At the r2SCAN-D4//ωB97X-D3(BJ) level, the gas-phase dissociative ionization e⁻ + CoFCl(tmeda) → CoF(tmeda) + Cl⁺ + 2 e⁻ (tmeda: tetramethylethylenediamine) (remark: not checked against measurements) shows a thermochemical onset at 0 K of 17.46 eV.

According to PBE0-D3(BJ)//ωB97X-D3(BJ), the gas-phase ion-pair formation e⁻ + SiMe3(hfac) → SiMe2(hfac)⁺ + CH3⁻ + e⁻ (hfac: hexafluoroacetylacetonato) (remark: not checked against measurements) has a thermochemical onset at 0 K of 8.55 eV.

At the PBE0-D3(BJ)//ωB97X-D3(BJ) level, the gas-phase reaction e⁻ + MoCl5·THF → [MoCl4·THF]⁺ + Cl + 2 e⁻ (thf: tetrahydrofuran) (remark: not checked against measurements) shows a thermochemical onset at 0 K of 9.78 eV.

At the B2GP-PLYP-D3(BJ)//ωB97X-D3(BJ) level, the gas-phase dissociative ionization e⁻ + Co(CO)2(NO)(SMe2) → Co(CO)(NO)(SMe2)⁺ + CO + 2 e⁻ (remark: not checked against measurements; an electronic state is unsure) shows a thermochemical onset at 0 K of 8.77 eV.

At the ωB97M-V//ωB97X-D3(BJ) level, the gas-phase dissociative electron attachment e⁻ + ScCl3(PMe3) → ScCl2(PMe3) + Cl⁻ (remark: not checked against measurements) shows a thermochemical onset at 0 K of 1.76 eV.

According to B2GP-PLYP-D3(BJ)//ωB97X-D3(BJ), the gas-phase ion-pair formation e⁻ + Mn(OH)(hfac) → Mn(OH)⁺ + hfac⁻ + e⁻ (hfac: hexafluoroacetylacetonato) (remark: not checked against measurements) has a thermochemical onset at 0 K of 8.17 eV.

At the CCSD(T)//ωB97X-D3(BJ) level, the gas-phase dissociative electron attachment e⁻ + InMe(NHtBu) → In(NHtBu) + CH3⁻ (remark: not checked against measurements) shows a thermochemical onset at 0 K of 0.69 eV.

According to ωB97M-V//ωB97X-D3(BJ), the gas-phase ion-pair formation e⁻ + Nb(O)Et3 → Nb(O)Et2⁺ + C2H5⁻ + e⁻ (remark: not checked against measurements) has a thermochemical onset at 0 K of 9.30 eV.

At the B2GP-PLYP-D3(BJ)//ωB97X-D3(BJ) level, the gas-phase dissociative electron attachment e⁻ + MgH(NEt2) → MgH⁻ + NEt2 (remark: not checked against measurements) shows a thermochemical onset at 0 K of 2.36 eV.

According to B2GP-PLYP-D3(BJ)//ωB97X-D3(BJ), the gas-phase dissociative electron attachment e⁻ + Ti(NMe2)3(SMe) → Ti(NMe2)2(SMe)⁻ + NMe2 (remark: not checked against measurements) has a thermochemical onset at 0 K of 3.29 eV.

At the CCSD(T)//ωB97X-D3(BJ) level, the gas-phase dissociative electron attachment e⁻ + SiF2(OtBu) → SiF2⁻ + OtBu (remark: not checked against measurements) shows a thermochemical onset at 0 K of 2.73 eV.

According to B2GP-PLYP-D3(BJ)//ωB97X-D3(BJ), the gas-phase dissociative electron attachment e⁻ + MoCl4(thf)2 → MoCl3(thf)2 + Cl⁻ (thf: tetrahydrofuran) (remark: not checked against measurements) has a thermochemical onset at 0 K of -0.48 eV.

According to r2SCAN-D4//ωB97X-D3(BJ), the gas-phase dissociative ionization e⁻ + BMe2(hfac) → BMe2⁺ + hfac + 2 e⁻ (hfac: hexafluoroacetylacetonato) (remark: not checked against measurements) has a thermochemical onset at 0 K of 11.52 eV.

According to PBE0-D3(BJ)//ωB97X-D3(BJ), the gas-phase dissociative ionization e⁻ + Mo(CO)4(py) → Mo(CO)3(py)⁺ + CO + 2 e⁻ (py: pyridine) (remark: not checked against measurements) has a thermochemical onset at 0 K of 8.53 eV.

At the r2SCAN-D4//ωB97X-D3(BJ) level, the gas-phase ion-pair formation e⁻ + PMe2(tBu) → PMe(tBu)⁺ + CH3⁻ + e⁻ (remark: not checked against measurements) shows a thermochemical onset at 0 K of 10.28 eV.

According to r2SCAN-D4//ωB97X-D3(BJ), the gas-phase ion-pair formation e⁻ + Sc(NH2)(OiPr)2 → Sc(NH2)(OiPr)⁺ + OiPr⁻ + e⁻ (remark: not checked against measurements) has a thermochemical onset at 0 K of 8.72 eV.